DFT results

crystal  space group  case  functional  result
Ti2GaSn  I-4m2  -  PBEsol  density of electronic states g(E) within roughly 0.2 eV on either side of the Fermi level 0.650 states/eV per atom; mean Fermi velocity ⟨v_F⟩ 3.307 10⁵ m/s; arithmetic mean of the Voigt and Reuss shear moduli 68.04 GPa; Hill Young's modulus E_H 171.7 GPa; elastic modulus C11 193.9 GPa; elastic modulus C12 132.6 GPa
orthorhombic Ca2ZnNi2  Immm  (100) in-plane biaxial strain of +1.6%, no out-of-plane cell relaxation  HSE06  density of electronic states g(E) within roughly 0.2 eV on either side of the Fermi level 0.384 states/eV per atom; total energy per atom referenced to zero strain 3.544 meV per atom; mean in-plane stress (negative in compression) 1.778 GPa
FeCu4S4  I-42m  +1% uniaxial strain along [001]  HSE06  density of electronic states g(E) within roughly 0.2 eV on either side of the Fermi level 0.262 states/eV per atom; spin polarization near the Fermi level 92.38 %; largest local magnetic moment (spin contribution) 3.603 μB; total energy per atom referenced to zero strain 0.333 meV per atom; applied uniaxial stress (σ > 0 for tension) 0.589 GPa
tetragonal AlGa2Ge  P4/mmm  -  PBEsol  density of electronic states g(E) within roughly 0.2 eV on either side of the Fermi level 0.383 states/eV per atom; ħω_p (directional average) 11.12 eV; unscreened plasma energy in the basal plane 10.95 eV; c-axis Drude plasma frequency 11.45 eV; directionally averaged resistivity–mean free path product 6.123 10⁻¹⁶ Ω m²; (ρλ)_ab 6.305 10⁻¹⁶ Ω m²
ZrTaFe2  P4/mmm  -  PBEsol  density of electronic states g(E) within roughly 0.2 eV on either side of the Fermi level 0.737 states/eV per atom; mean Fermi velocity ⟨v_F⟩ 3.294 10⁵ m/s; spin polarization near the Fermi level 61.68 %; largest local magnetic moment (spin contribution) 0.733 μB
YCoIrGe2  I-4m2  -  PBEsol+SOC  density of electronic states g(E) within roughly 0.2 eV on either side of the Fermi level 0.465 states/eV per atom
orthorhombic Hf2VCN2  Imm2  using the Hf2TiCN2 cell parameters  HSE06  density of electronic states g(E) within roughly 0.2 eV on either side of the Fermi level 0.374 states/eV per atom
Ba2Au  Fm-3m  -  OFR2  density of electronic states g(E) within roughly 0.2 eV on either side of the Fermi level 1.205 states/eV per atom; mean Fermi velocity ⟨v_F⟩ 3.784 10⁵ m/s
tetragonal PbMgBiH  P4/nmm  -  HSE06  density of electronic states g(E) within roughly 0.2 eV on either side of the Fermi level 0.049 states/eV per atom
BaCuAs2  R-3m  -  N12  density of electronic states g(E) within roughly 0.2 eV on either side of the Fermi level 0.594 states/eV per atom
tetragonal Rh2PdZn3  P4/mmm  pressure: 4 GPa  r2SCAN  density of electronic states g(E) within roughly 0.2 eV on either side of the Fermi level 0.355 states/eV per atom
tetragonal Zr2MoPd  P4/mmm  -  HSE06  density of electronic states g(E) within roughly 0.2 eV on either side of the Fermi level 0.532 states/eV per atom; mean Fermi velocity ⟨v_F⟩ 3.988 10⁵ m/s
NiAs-type TiAs  P63/mmc  -  LDA  density of electronic states g(E) within roughly 0.2 eV on either side of the Fermi level 0.777 states/eV per atom; mean Fermi velocity ⟨v_F⟩ 3.114 10⁵ m/s
CsCl-type VRu  -  +1% isotropic strain within the (110) plane  rev-vdW-DF2  density of electronic states g(E) within roughly 0.2 eV on either side of the Fermi level 1.710 states/eV per atom; mean Fermi velocity ⟨v_F⟩ 2.892 10⁵ m/s; total energy per atom referenced to zero strain 3.053 meV per atom; mean in-plane stress (negative in compression) 3.724 GPa
orthorhombic ZrNb3C2N2  Pmmm  -  r2SCAN  density of electronic states g(E) within roughly 0.2 eV on either side of the Fermi level 0.375 states/eV per atom
tetragonal BaRuAs  P4/nmm  -  r2SCAN+D3(BJ)  density of electronic states g(E) within roughly 0.2 eV on either side of the Fermi level 0.622 states/eV per atom